Calculated properties

- double perovskite Ba$_{2}$LuNbO$_{6}$: DFT (r2SCAN) total magnetic moment per atom 0.0 μB/atom
- RbKLuYO$_{4}$ (Pmma): DFT (r2SCAN) E$_{form}$ -3.0 eV per atom